DFT results

With HSE, we obtain for Pb2ZnSnTe4 in #10 (using the Pb2CdSnTe4 cell parameters) a calculated energy band gap of 0.0 eV.